DFT results

When the reaction CH3CH2OH* → CH3CHOH* + H* on Mo(110) precovered with 2.3 (Cp) per nm² (1.75 nm² cell) is calculated with harmonic transition-state theory on rev-vdW-DF2 (remark: this method missed its lab check on clean surfaces' barriers; any barrier to entering the layer is left out), the log10 of the reactive sticking probability at 300 °C, assuming no blocking by the layer is -4.0.

We ran harmonic transition-state theory on rev-vdW-DF2 on Si3H8_ad → SiH3SiH2_ad + SiH3_ad on O-precovered Mo3Si(110) (Si-term., 17.0 O_ad/nm²) (A = 1.35 nm²) (remark: this method missed its lab check on clean surfaces' barriers; the layer has a lower arrangement that the search missed; the surface itself rearranges; the program warned about an electronic state; counts from the reactant's rearranged layer; the top may be too high, as its layer is in a higher form than the reactant's; the search may have missed a lower arrangement of the layer; may include a further rebuilding of the surface; no saddle, and the path may rise further) and found that its log10 of the reactive sticking probability at 300 °C, assuming no blocking by the layer is -24.0.

When a wurtzite Ga0.67Sc0.33N(0001) capacitor with Zr-terminated ZrB2(0001) electrodes under short-circuit boundary conditions (8 cation planes thick, ordered alloy with zigzag chains of the rarer cation, AlB2-type ZrB2 strained to fit the film, single domain, planes counted from the interface that the polarization points away from) is calculated with r2SCAN+rVV10 (remark: not checked against measurements; an interface reacted), the out-of-plane polar cation–anion displacement δz in cation plane 1 is 0.75 Å, the out-of-plane polar cation–anion displacement δz in cation plane 2 is 0.63 Å, the out-of-plane polar cation–anion displacement δz in cation plane 3 is 0.62 Å, the out-of-plane polar cation–anion displacement δz in cation plane 4 is 0.62 Å, the out-of-plane polar cation–anion displacement δz in cation plane 5 is 0.63 Å and the out-of-plane polar cation–anion displacement δz in cation plane 6 is 0.63 Å.

When the aqueous etch step in which H3PO4 breaks the Si-N bond of SiF2-NH in silicon nitride modeled as the ring cluster SiF2NH(SiH2NH) (3 added explicit waters, c(etchant) = 1 mol/L, along the associative path) is calculated with ωB97M-V/SMD//B3LYP-D4 (remark: this method missed its lab check; the change with temperature is unreliable; ωB97M-V's Si-N barriers are far below those from measured etch rates), the Gibbs energy of activation at 80 °C taken as the largest increase from the reactants or any preceding minimum is 44.9 kJ/mol, the log10 k (Eyring, per bond, k in s⁻¹, 80 °C, 1 M etchant) is 6.2, the Gibbs energy of activation at 160 °C taken as the largest increase from the reactants or any preceding minimum is 62.0 kJ/mol and the log10 k (Eyring, per bond, k in s⁻¹, 160 °C, 1 M etchant) is 5.5.